P63/mmc Co(10-11) on Cmc21 Al4CO4(110) by r2SCAN+rVV10 with HSE06 band edges (remark: this method failed a lab check: a barrier's change between two metals on one substrate) → n-type Schottky barrier 2.44 eV, p-type Schottky barrier 2.77 eV
NbB(010)/Ca2SnO4(101) contact by r2SCAN+rVV10 with HSE06 band edges (remark: this method failed a lab check: a barrier's change between two metals on one substrate) → n-type Schottky barrier 0.187 eV, p-type Schottky barrier 4.29 eV
Hf5Ge3 contact on Ge(111) by r2SCAN with HSE06 band edges → n-type Schottky barrier 0.489 eV, p-type Schottky barrier 0.163 eV
Zr3Al3C5(0001)/SrHCl(001) contact by r2SCAN+rVV10 with HSE06 band edges (remark: this method failed a lab check: a barrier's change between two metals on one substrate) → n-type Schottky barrier 0.876 eV, p-type Schottky barrier 4.17 eV
Ag(111)/trigonal GeO2(10-11) contact by r2SCAN+rVV10 with HSE06 band edges (remark: this method failed a lab check: a barrier's change between two metals on one substrate) → n-type Schottky barrier 1.77 eV, p-type Schottky barrier 3.66 eV
Ag(110)/ZnSnAs2(110) contact by r2SCAN+rVV10 with HSE06 band edges (remark: this method failed a lab check: a barrier's change between two metals on one substrate) → n-type Schottky barrier 0.257 eV, p-type Schottky barrier 0.386 eV
Zr3AlN(010)/TlI(010) contact by r2SCAN+rVV10 with HSE06 band edges (remark: this method failed a lab check: a barrier's change between two metals on one substrate) → n-type Schottky barrier 0.654 eV, p-type Schottky barrier 1.60 eV
P63/mmc Ti3Al(0001) on Fm-3m ZrO2(111) by r2SCAN+rVV10 with HSE06 band edges (remark: this method failed a lab check: a barrier's change between two metals on one substrate) → n-type Schottky barrier 0.726 eV, p-type Schottky barrier 4.27 eV
Sn(101)/triclinic HfZrO4(110) [baddeleyite (110)] contact by r2SCAN+rVV10 with HSE06 band edges (remark: this method failed a lab check: a barrier's change between two metals on one substrate) → n-type Schottky barrier 1.37 eV, p-type Schottky barrier 4.00 eV
Zn contact on Ga2AsP(110) by r2SCAN with HSE06 band edges (remark: this method failed a lab check: a barrier's change between two contacts on one III–V crystal; this method failed a lab check: a barrier's change between two nitrides or other such compounds on Si or Ge) → n-type Schottky barrier 1.14 eV, p-type Schottky barrier 0.667 eV
I41/amd Mo2N(001) on F-43m LuNiSb(110) by r2SCAN+rVV10 with HSE06 band edges (remark: this method failed a lab check: a barrier's change between two metals on one substrate) → n-type Schottky barrier 0.377 eV, p-type Schottky barrier -0.0333 eV
1L-ZrSe2 on a CoSi2(111) electrode by r2SCAN+rVV10 with HSE06 band edges (remark: this method failed a lab check: a barrier's change between two contacts, against spectra) → n-type Schottky barrier 0.304 eV, p-type Schottky barrier 0.739 eV
SrRuO3(010)/SiS2(010) contact by r2SCAN+rVV10 with HSE06 band edges (remark: this method failed a lab check: a barrier's change between two metals on one substrate) → n-type Schottky barrier 0.484 eV, p-type Schottky barrier 3.39 eV
Fm-3m Pd(100) on P212121 BaGeO3(001), fit 2 by r2SCAN+rVV10 with HSE06 band edges (remark: this method failed a lab check: a barrier's change between two metals on one substrate) → n-type Schottky barrier 2.21 eV, p-type Schottky barrier 3.30 eV
hexagonal La(0001)/ZnAl2O4(111) contact by r2SCAN+rVV10 with HSE06 band edges (remark: this method failed a lab check: a barrier's change between two metals on one substrate) → n-type Schottky barrier 1.81 eV, p-type Schottky barrier 4.23 eV
Cmcm LaRh(010) on F-43m CdS(110) by r2SCAN+rVV10 with HSE06 band edges (remark: this method failed a lab check: a barrier's change between two metals on one substrate) → n-type Schottky barrier 0.520 eV, p-type Schottky barrier 1.59 eV
Ti(0001)/Ca2Sn(100) contact by r2SCAN+rVV10 with HSE06 band edges (remark: this method failed a lab check: a barrier's change between two metals on one substrate) → n-type Schottky barrier 0.0973 eV, p-type Schottky barrier 0.282 eV
1L-InSe on an Au(110) electrode by r2SCAN+rVV10 with HSE06 band edges (remark: this method failed a lab check: a barrier's change between two contacts, against spectra) → n-type Schottky barrier 0.304 eV, p-type Schottky barrier 2.11 eV
Fm-3m Co(111) on Pnnm OsSb2(110), fit 3 by r2SCAN+rVV10 with HSE06 band edges (remark: this method failed a lab check: a barrier's change between two metals on one substrate) → n-type Schottky barrier -0.0252 eV, p-type Schottky barrier 0.910 eV
Pd(111)/GeS(100) contact by r2SCAN+rVV10 with HSE06 band edges (remark: this method failed a lab check: a barrier's change between two metals on one substrate) → n-type Schottky barrier 0.834 eV, p-type Schottky barrier 0.854 eV
PtSi(100)/YCuO2(11-20) contact, fit 3 by r2SCAN+rVV10 with HSE06 band edges (remark: this method failed a lab check: a barrier's change between two metals on one substrate) → n-type Schottky barrier 1.35 eV, p-type Schottky barrier 2.58 eV
Au contact on In2AsP(001) by r2SCAN with HSE06 band edges (remark: this method failed a lab check: a barrier's change between two contacts on one III–V crystal; this method failed a lab check: a barrier's change between two nitrides or other such compounds on Si or Ge) → n-type Schottky barrier 0.0708 eV, p-type Schottky barrier 0.680 eV
GdSi2 contact on SiGe(110) by r2SCAN with HSE06 band edges (remark: 4f levels left out) → n-type Schottky barrier 0.910 eV, p-type Schottky barrier 0.124 eV
P63/mmc Sr(0001) on R-3m KLaO2(0001) by r2SCAN+rVV10 with HSE06 band edges (remark: this method failed a lab check: a barrier's change between two metals on one substrate) → n-type Schottky barrier 4.40 eV, p-type Schottky barrier 0.734 eV